Calculated properties

Q: What does revTPSS give for WVC2 [Pmm2] (+1% biaxial strain in the (001) plane)?
A: The density of states within about 0.2 eV of the Fermi level is 0.726 states/eV per atom and the mean Fermi velocity is 3.069 10⁵ m/s.